With DFT-r2SCAN, we obtain for rhombohedral Ca3NiCu8 [No. 166] a C11 of 125 GPa, a C12 of 67.5 GPa, a C13 of 67.4 GPa, a C33 of 155 GPa, a C44 of 35.8 GPa and a C14 of 5.4 GPa.
With r2SCAN+rVV10, we obtain for triclinic CdCON2H4Cl2 [No. 2] a C11 of 38.5 GPa, a C12 of 14.5 GPa, a C13 of 13.6 GPa, a C22 of 50.1 GPa, a C23 of 19.5 GPa and a C33 of 33.4 GPa.
Calculations on Ba2CrNbO6 [P63/mmc] with r2SCAN+U yield a C11 of 272 GPa, a C12 of 84.8 GPa, a C13 of 85.6 GPa, a C33 of 287 GPa and a C44 of 86.1 GPa.
With DFT-r2SCAN, we obtain for orthorhombic LiH2PO4 [No. 33] a C11 of 46.7 GPa, a C12 of 20.5 GPa, a C13 of 26.6 GPa, a C22 of 63.1 GPa, a C23 of 21.1 GPa and a C33 of 63.1 GPa.
Calculations on hexagonal YZr2Ga6 [No. 191] with DFT-r2SCAN yield a C11 of 226 GPa, a C12 of 74.9 GPa, a C13 of 57.7 GPa, a C33 of 139 GPa and a C44 of 76.6 GPa.
Calculations on montebrasite (LiAl(PO4)(OH)) with DFT-r2SCAN yield a C11 of 242 GPa, a C12 of 48.7 GPa, a C13 of 50.7 GPa, a C22 of 258 GPa, a C23 of 71.2 GPa and a C33 of 205 GPa.
Calculations on orthorhombic AgRhSnS4 [No. 74] with DFT-r2SCAN yield a C11 of 135 GPa, a C12 of 54.2 GPa, a C13 of 68.7 GPa, a C22 of 142 GPa, a C23 of 71.7 GPa and a C33 of 119 GPa.
Calculations on tetragonal Zn2SnSiP4 [No. 82] with DFT-r2SCAN yield a C16 of -0.9 GPa.
Calculations on cubic Fr2RbInF6 [No. 225] with DFT-r2SCAN yield a C11 of 71.3 GPa, a C12 of 16.5 GPa and a C44 of 9.7 GPa.
Calculations on Ti5Ge2As2 [Cmce] with DFT-r2SCAN yield a C44 of 65.6 GPa, a C55 of 86.4 GPa and a C66 of 20.6 GPa.
With DFT-r2SCAN, we obtain for CaY5 [Amm2] a C44 of 23.0 GPa, a C55 of 23.6 GPa and a C66 of 23.7 GPa.
With DFT-r2SCAN, we obtain for rhombohedral Zr6CN3 [No. 146] a C11 of 345 GPa, a C12 of 140 GPa, a C13 of 114 GPa, a C33 of 369 GPa, a C44 of 112 GPa and a C14 of -4.1 GPa.
Calculations on monoclinic Ti3NiPd3As4 [No. 6] with DFT-r2SCAN yield a C46 of 0.6 GPa.
Calculations on hexagonal Y2Si [No. 189] with DFT-r2SCAN yield a C11 of 131 GPa, a C12 of 38.8 GPa, a C13 of 47.1 GPa, a C33 of 104 GPa and a C44 of 53.5 GPa.
With DFT-r2SCAN, we obtain for ScNb2Mn9 [C2/m] a C11 of 195 GPa, a C12 of 17.9 GPa, a C13 of 35.4 GPa, a C22 of 204 GPa, a C23 of 11.9 GPa and a C33 of 191 GPa.
With DFT-r2SCAN, we obtain for tetragonal Ca4Ag2N [No. 141] a C11 of 89.2 GPa, a C12 of 27.2 GPa, a C13 of 28.8 GPa, a C33 of 63.7 GPa, a C44 of 16.3 GPa and a C66 of 18.9 GPa.
With DFT-r2SCAN, we obtain for Zr5TaN6 [C2/m] a C46 of 53.9 GPa.
With DFT-r2SCAN, we obtain for tetragonal BaPt2O4 [No. 88] (remark: elastically unstable) a C11 of 90.9 GPa, a C12 of 94.6 GPa, a C13 of 90.2 GPa, a C33 of 254 GPa, a C44 of 48.3 GPa and a C66 of 46.2 GPa.
Calculations on monoclinic CrSe3 [No. 11] with r2SCAN+rVV10 yield a C46 of 6.3 GPa.
Calculations on Ti5Al2 [C2/m] with DFT-r2SCAN yield a C46 of -1.1 GPa.
With r2SCAN+rVV10, we obtain for triclinic C9H10Cl2CuN2 [No. 2] a C24 of 2.2 GPa, a C25 of -0.4 GPa, a C26 of 0.1 GPa, a C34 of -3.9 GPa, a C35 of 0.6 GPa and a C36 of -0.6 GPa.
With DFT-r2SCAN, we obtain for monoclinic Ca2CrN3 [No. 15] a C44 of 52.1 GPa, a C55 of 57.8 GPa, a C66 of 31.0 GPa, a C15 of -12.4 GPa, a C25 of -18.5 GPa and a C35 of -7.1 GPa.
Calculations on Sr2Rh2Al [Immm] with DFT-r2SCAN yield a C44 of 19.7 GPa, a C55 of 25.2 GPa and a C66 of 38.1 GPa.
With DFT-r2SCAN, we obtain for tetragonal MgV2Rh9 [No. 123] a C11 of 366 GPa, a C12 of 183 GPa, a C13 of 177 GPa, a C33 of 350 GPa, a C44 of 154 GPa and a C66 of 182 GPa.